Simulation summary

HF/β-Mo2N(001) adsorption system, bare surface, molecular adsorbate, areal density 0.69 nm⁻² / r2SCAN+rVV10 (remark: the surface is metastable, as it has a lower form) / shortest F-Mo bond length between adsorbate and surface 2.38 Å / largest change in F–H bond distance upon adsorption 0.054 Å
Mo(111) with adsorbed SiHF2 / rev-vdW-DF2 / minimum adsorbate–surface F–Mo distance 2.35 Å / minimum adsorbate–surface Si–Mo distance 2.47 Å / minimum adsorbate–surface H–Mo distance 1.93 Å / F–Si bond distance in the adsorbate 1.71 Å / Si–H bond distance in the adsorbate 1.63 Å
CH3F on the Mo/Si-terminated (110) surface of tetragonal MoSi2 / rev-vdW-DF2 / minimum adsorbate–surface F–Mo distance 2.43 Å / C–H bond distance in the adsorbate 1.10 Å / C–F bond distance in the adsorbate 1.43 Å
F2 adsorbed on a freestanding MoS2 monolayer with one S vacancy per 16 top-layer S sites, coverage 0.72 per nm², reacted: split into 2 × F (on Mo), 1 F-F bond opened / r2SCAN+rVV10 / shortest F-Mo bond length between adsorbate and surface 2.01 Å